First-principles data

| compound | symmetry | case | functional | volume [Å³/atom] |
|---|---|---|---|---|
| monoclinic SrSnS2 | P21/c | - | r2SCAN | 26.7 |
| orthorhombic ordered TiGa0.5Al0.5 | Cmmm | +1.5% strain applied along the [010] axis | PBE | 16.1 |
| Hf3TaC4 | R-3m | - | PET-OMat-S (machine-learned potential) | 12.2 |
| tetragonal ordered GaP0.25As0.25Sb0.5 | I-4 | - | r2SCAN | 24.9 |
| Mo4FeCoB4 | P4/m | - | PBE | 10.4 |
| rhombohedral InScO3 | R-3c | - | MACE-MPA-0+D3(BJ) (machine-learned potential) | 12.5 |
| In4PAs2Sb | Cm | - | PBEsol | 29.0 |
| trigonal Au2BiInO4 | P-3m1 | - | MACE-MPA-0 (machine-learned potential) | 17.1 |